Calculated properties

Compound & Space group & Functional & Result \\
\hline
Sr2ZnBi2 & Ibam, orthorhombic & r2SCAN+rVV10 & ε2 at 3 eV excluding the intraband (Drude) term 16; ε2 at 5 eV excluding the intraband (Drude) term 7.6 \\
Ca2Ni3ZnP4 & P-4m2 & r²SCAN & ε2 at 0.5 eV excluding the intraband (Drude) term 65; ε2 at 0.75 eV excluding the intraband (Drude) term 37; ε2 at 1 eV excluding the intraband (Drude) term 28; ε2 at 1.25 eV excluding the intraband (Drude) term 16; ε2 at 1.5 eV excluding the intraband (Drude) term 10; ε2 at 2 eV excluding the intraband (Drude) term 7.8 \\
Sr2NiAgAs4 & Amm2, orthorhombic & r²SCAN & ε2 at 3 eV excluding the intraband (Drude) term 8.3; ε2 at 5 eV excluding the intraband (Drude) term 7.6 \\
LaZnIn2 & Cmcm, orthorhombic & r²SCAN & ε2 at 3 eV excluding the intraband (Drude) term 16; ε2 at 5 eV excluding the intraband (Drude) term 6.2 \\
SrGaGe & P3m1, trigonal & r²SCAN & ε2 at 0.5 eV excluding the intraband (Drude) term 1.9; ε2 at 0.75 eV excluding the intraband (Drude) term 4.9; ε2 at 1 eV excluding the intraband (Drude) term 6.6; ε2 at 1.25 eV excluding the intraband (Drude) term 7.3; ε2 at 1.5 eV excluding the intraband (Drude) term 7.1; ε2 at 2 eV excluding the intraband (Drude) term 14 \\
YMgAu2 & Fm-3m, cubic & r²SCAN & ε2 at 3 eV excluding the intraband (Drude) term 7.1; ε2 at 5 eV excluding the intraband (Drude) term 6.1 \\
SrCa8Rh2 & C2/m, monoclinic & r²SCAN & ε2 at 3 eV excluding the intraband (Drude) term 4.5; ε2 at 5 eV excluding the intraband (Drude) term 2.6 \\
MgPd2In2 & P-3m1, trigonal & r²SCAN & ε2 at 0.5 eV excluding the intraband (Drude) term 18; ε2 at 0.75 eV excluding the intraband (Drude) term 12; ε2 at 1 eV excluding the intraband (Drude) term 16; ε2 at 1.25 eV excluding the intraband (Drude) term 13; ε2 at 1.5 eV excluding the intraband (Drude) term 7.3; ε2 at 2 eV excluding the intraband (Drude) term 7.0 \\
SrCu2Al & R3m, rhombohedral & r²SCAN & ε2 at 0.5 eV excluding the intraband (Drude) term 54; ε2 at 0.75 eV excluding the intraband (Drude) term 42; ε2 at 1 eV excluding the intraband (Drude) term 18; ε2 at 1.25 eV excluding the intraband (Drude) term 11; ε2 at 1.5 eV excluding the intraband (Drude) term 9.8; ε2 at 2 eV excluding the intraband (Drude) term 7.4 \\
Ca19Ag8N7 & Fm-3m, cubic & r²SCAN & ε2 at 3 eV excluding the intraband (Drude) term 6.6; ε2 at 5 eV excluding the intraband (Drude) term 3.8 \\
Nb2RuB2 & P4/mbm & r²SCAN & ε2 at 0.5 eV excluding the intraband (Drude) term 70; ε2 at 0.75 eV excluding the intraband (Drude) term 68; ε2 at 1 eV excluding the intraband (Drude) term 37; ε2 at 1.25 eV excluding the intraband (Drude) term 34; ε2 at 1.5 eV excluding the intraband (Drude) term 31; ε2 at 2 eV excluding the intraband (Drude) term 23 \\
LaNi5Sn2 & Immm, orthorhombic & r²SCAN & ε2 at 0.5 eV excluding the intraband (Drude) term 93; ε2 at 0.75 eV excluding the intraband (Drude) term 63; ε2 at 1 eV excluding the intraband (Drude) term 41; ε2 at 1.25 eV excluding the intraband (Drude) term 29; ε2 at 1.5 eV excluding the intraband (Drude) term 21; ε2 at 2 eV excluding the intraband (Drude) term 13 \\
Pd6CuSb & C2/m, monoclinic & r²SCAN & ε2 at 3 eV excluding the intraband (Drude) term 10; ε2 at 5 eV excluding the intraband (Drude) term 5.8 \\
Pt4GaAl3 & R3 & r²SCAN & ε2 at 0.5 eV excluding the intraband (Drude) term 8.5; ε2 at 0.75 eV excluding the intraband (Drude) term 5.3; ε2 at 1 eV excluding the intraband (Drude) term 18; ε2 at 1.25 eV excluding the intraband (Drude) term 50; ε2 at 1.5 eV excluding the intraband (Drude) term 42; ε2 at 2 eV excluding the intraband (Drude) term 18 \\
Mg3Rh4Ga & R-3m, rhombohedral & r²SCAN & ε2 at 3 eV excluding the intraband (Drude) term 9.9; ε2 at 5 eV excluding the intraband (Drude) term 6.8 \\
Ca3Ir2C & C2/c, monoclinic & r²SCAN & ε2 at 3 eV excluding the intraband (Drude) term 9.5; ε2 at 5 eV excluding the intraband (Drude) term 5.9 \\
Co4Ir & I4/m, tetragonal & r²SCAN & ε2 at 3 eV excluding the intraband (Drude) term 19; ε2 at 5 eV excluding the intraband (Drude) term 6.0 \\
CaCr2As2 & I4/mmm, tetragonal & r²SCAN & ε2 at 3 eV excluding the intraband (Drude) term 11; ε2 at 5 eV excluding the intraband (Drude) term 11 \\
Ti2WFe5B2 & P4/mbm, tetragonal & r²SCAN & ε2 at 0.5 eV excluding the intraband (Drude) term 3.6; ε2 at 0.75 eV excluding the intraband (Drude) term 8.2; ε2 at 1 eV excluding the intraband (Drude) term 16; ε2 at 1.25 eV excluding the intraband (Drude) term 35; ε2 at 1.5 eV excluding the intraband (Drude) term 40; ε2 at 2 eV excluding the intraband (Drude) term 40 \\
InTa2S4 & Imm2 & r²SCAN & ε2 at 0.5 eV excluding the intraband (Drude) term 2.7; ε2 at 0.75 eV excluding the intraband (Drude) term 5.0; ε2 at 1 eV excluding the intraband (Drude) term 5.1; ε2 at 1.25 eV excluding the intraband (Drude) term 4.4; ε2 at 1.5 eV excluding the intraband (Drude) term 4.1; ε2 at 2 eV excluding the intraband (Drude) term 4.8 \\
Ca2Au4Al3 & Cmce & r²SCAN & ε2 at 3 eV excluding the intraband (Drude) term 6.7; ε2 at 5 eV excluding the intraband (Drude) term 5.0 \\
Mg8PtSi2 & C2/m, monoclinic & r²SCAN & ε2 at 3 eV excluding the intraband (Drude) term 17; ε2 at 5 eV excluding the intraband (Drude) term 4.1 \\
Sc3Ag2In3 & P-62m, hexagonal & r²SCAN & ε2 at 3 eV excluding the intraband (Drude) term 13; ε2 at 5 eV excluding the intraband (Drude) term 7.2 \\
Pt8Zn2Ge & C2/m, monoclinic & r²SCAN & ε2 at 3 eV excluding the intraband (Drude) term 14; ε2 at 5 eV excluding the intraband (Drude) term 6.6 \\
V3CP & Cmcm, orthorhombic & r²SCAN & ε2 at 0.5 eV excluding the intraband (Drude) term 78; ε2 at 0.75 eV excluding the intraband (Drude) term 58; ε2 at 1 eV excluding the intraband (Drude) term 45; ε2 at 1.25 eV excluding the intraband (Drude) term 34; ε2 at 1.5 eV excluding the intraband (Drude) term 29; ε2 at 2 eV excluding the intraband (Drude) term 24 \\
BaRhSn3 & I4mm & r²SCAN & ε2 at 0.5 eV excluding the intraband (Drude) term 52; ε2 at 0.75 eV excluding the intraband (Drude) term 48; ε2 at 1 eV excluding the intraband (Drude) term 57; ε2 at 1.25 eV excluding the intraband (Drude) term 30; ε2 at 1.5 eV excluding the intraband (Drude) term 17; ε2 at 2 eV excluding the intraband (Drude) term 14 \\
LaRhCuGa2 & I-4m2 & r²SCAN & ε2 at 3 eV excluding the intraband (Drude) term 9.6; ε2 at 5 eV excluding the intraband (Drude) term 7.7 \\
Co5Pt & P4/mmm, tetragonal & r²SCAN & ε2 at 3 eV excluding the intraband (Drude) term 16; ε2 at 5 eV excluding the intraband (Drude) term 4.5 \\
Cu3Te2S2 & C2/m, monoclinic & r²SCAN & ε2 at 0.5 eV excluding the intraband (Drude) term 24; ε2 at 0.75 eV excluding the intraband (Drude) term 21; ε2 at 1 eV excluding the intraband (Drude) term 20; ε2 at 1.25 eV excluding the intraband (Drude) term 22; ε2 at 1.5 eV excluding the intraband (Drude) term 21; ε2 at 2 eV excluding the intraband (Drude) term 17 \\
ScPtGaSi & C2/m, monoclinic & r²SCAN & ε2 at 0.5 eV excluding the intraband (Drude) term 24; ε2 at 0.75 eV excluding the intraband (Drude) term 24; ε2 at 1 eV excluding the intraband (Drude) term 21; ε2 at 1.25 eV excluding the intraband (Drude) term 25; ε2 at 1.5 eV excluding the intraband (Drude) term 26; ε2 at 2 eV excluding the intraband (Drude) term 24 \\
W3Mn & Pm-3n, cubic & r²SCAN & ε2 at 3 eV excluding the intraband (Drude) term 22; ε2 at 5 eV excluding the intraband (Drude) term 14 \\
ZrAu4 & I4/m, tetragonal & r²SCAN & ε2 at 3 eV excluding the intraband (Drude) term 15; ε2 at 5 eV excluding the intraband (Drude) term 11 \\